Q: What does r2SCAN meta-GGA give for ordered Mn8Sn0.5Ge0.5 [No. 12] (uniaxial strain ε = +3.6% along [010])?
A: The E(ε) − E(0) is 9.717 meV/atom and the uniaxial stress (+ tensile, − compressive) is 7.449 GPa.

Q: What does DFT-LDA give for Ge4S3Se [Pmm2]?
A: The computed smallest valence-to-conduction band gap at the same k-point is 0.774 eV.

Q: What does GGA-PBEsol give for Hf11 Mo1 [No. 71] (remark: without LO-TO splitting)?
A: The ω_max(Γ) is 208 cm-1.

Q: What does TM give for Hf3 S5 Se3 Ti1 [No. 156] (remark: doubtful: it includes the strain energy of another functional's geometry)?
A: The E_form is -1.5 eV/atom.

Q: What does GGA-PBEsol give for Ti2N2S [Cmc21]?
A: The mean atomic volume is 18 Å³ per atom.

Task: estimate the HSE06 hybrid DFT result for Ba4 Bi1 I5 [No. 71] (shear strain of +3.38% between the [010] and [001] directions).
Answer: computed smallest valence-to-conduction band gap at the same k-point 1.881 eV

Q: What does r²SCAN+D3(BJ) give for TaNbS4 [P1]?
A: The E_form is -1.3 eV/atom.

Q: What does PBEsol+D3(BJ)-ATM give for Bi2 Cl1 La1 O4 [No. 123] (under biaxial strain of -0.5% in the (001) plane)?
A: The mean atomic volume is 17 Å³ per atom.